Computed values

According to r2SCAN on HSE06 geometries, a pair made of Ta on the Hf site and a N interstitial in monoclinic hafnium oxide (P2_1/c) (charge -3, spin 1/2, about C1 symmetry, nucleus: O with 3 Hf at 2.04 to 2.19 Å, part of the defect, 3.21 Å from the atom with the most spin) has a nuclear quadrupole coupling constant of ¹⁷O of 1.99 MHz and a ∫(ρ↑ − ρ↓) dV over the atom's Voronoi cell of 0.038 electrons.
At the r2SCAN ΔSCF on r2SCAN+rVV10 geometries level, a surface Cu atom (bonded to H and 8 Cu, and to Si of the adsorbate; 0.1 Å above the adsorbate-free surface's top heavy atom; one of 3 alike) beside reacted trisilylamine (split into H8NSi3 (on Cu) and H (on Cu)) on uncovered (100) face of copper (coverage 0.99 per nm²) (remark: its lab check passed, but had no case like this; other products may be lower) shows a Cu 2p3/2 binding energy (referenced to the Fermi level, calibrated to one measured line) of 933.01 eV, a Cu 2p3/2 chemical shift referenced to the substrate's own Cu 2p3/2 line of 0.20 eV, an initial-state contribution to the Cu 2p3/2 core-level shift relative to the substrate peak of 0.10 eV and a ΔBE_final(Cu 2p3/2) vs. substrate peak of 0.10 eV.
According to HSE06, a pair made of Hf on the Ge site and a vacancy on the O sublattice in alpha-quartz germanium dioxide (P3_121) (charge +1, spin 1/2, about C1 symmetry, nucleus: O with 2 Ge at 1.74 to 1.77 Å, 1.77 Å from the atom with the most spin) (remark: this charge is never the stable one) has a ¹⁷O HFC principal value A_ii (lowest in magnitude) of -71.1 MHz, a principal component of A(¹⁷O) with the second-largest magnitude of -71.6 MHz, a ¹⁷O HFC principal value A_ii (greatest in magnitude) of -107 MHz and an A_iso^core(¹⁷O) of 7.94 MHz.
At the HISS level, C on Ga's site with added H near the interface of Al2O3 on cation-terminated In0.5Ga0.5As(001) (2.9 Å into the In0.5Ga0.5As from interface 1, the upper cation-terminated (001) face of In0.5Ga0.5As against Al2O3) (remark: one site in one model; one charge is only metastable; includes a wider rearrangement of the stack; the defect moves or rebonds away from this site; the same calculation in HSE06 missed its lab check) shows a +1/0 trap level above the In0.5Ga0.5As valence band edge of -0.28 eV, a 0/-1 trap level above the In0.5Ga0.5As valence band edge of 2.20 eV and a 0/-2 trap level above the In0.5Ga0.5As valence band edge of 1.51 eV.